Calculated properties

We ran DFT (PBE) on TiNbNi2Si4 (space group P2/m) and found that its mean distance between the niobium site and the 12 closest atoms is 2.754 Å.